Simulation summary

| Formula | System | Functional | Remark | Result |
|---|---|---|---|---|
| vacant O site in amorphous Ga–Zn oxide (Ga:Zn = 1:5) | realization no. 6 of the 150-atom cell | HISS + transition-state theory with r²SCAN prefactors | a learned potential made the glass; not checked against measurements; corrected for the glass's own relaxation | activation energy of the defect's diffusivity at charge +2, 100 to 400 °C 1.75 eV; log10 of the diffusion pre-exponential factor D0 in cm²/s, charge state +2, 100 to 400 °C 1.1 |
| gallium zinc oxide (amorphous, 5 Ga per 1 Zn) | O atom (bonded to 3 Ga; to 2 Ga and 1 Zn without the defect; 2.50 Å from the defect) at interstitial H (charge -1; as H on metal; nearest metals Zn at 1.7 Å, Ga at 1.7 Å, Ga at 2.6 Å, Ga at 2.6 Å and Ga at 3.3 Å) | r²SCAN | not checked against measurements; a learned potential made the glass; usually not the lowest form at this charge; without the cell's charged background, about 0.2 eV higher per unit of positive charge; with the core hole its sign may differ | O 1s BE shift (initial state only) vs. mean O BE of the defect-free film -0.33 eV; O 1s BE shift (initial state only, same atom, defective minus pristine) -0.33 eV |
| N-site-doped GaN (P63mc, [Cl]/([Cl]+[N]) = 2.78%, N_Cl = 1.2×10²¹ cm⁻³) | without spin-orbit coupling, periodic arrangement of neutral dopant atoms, undoped bulk r2SCAN cell dimensions | HSE06 on r²SCAN geometries | not checked against measurements | band velocity at EF normalised to the undoped value after correction for band folding by the dopant array 0.97; spectral weight of the unfolded band at the Fermi surface 77 %; fraction of the band's weight on chlorine at the Fermi surface 0.7 %; projected weight of the undoped band on the atom to be replaced, at the Fermi surface 1.8 % |
| amorphous In-Zn oxide (In:Zn = 5:1) | O atom (bonded to 3 In at 2.09 to 2.13 Å) (the higher in coupling of 2 such), defect-free, quenched sample 6 | LAK on r²SCAN geometries | such values missed their lab check; a learned potential made the glass | ¹⁷O quadrupole coupling constant (C_Q) 5.21 MHz |